Computed values

La2AgAs2O [C2/m, #12], uniaxial strain ∥ [001]: -0.8% by PBEsol → E_strained − E_unstrained 0.230 meV per atom, uniaxial stress (tension positive) -0.381 GPa
PbZnTe2 [C2/m, #12] by SevenNet-0 (machine-learned potential) → frequency of the lowest Γ-point optical mode (negative values denote imaginary frequencies) -75.36 cm^-1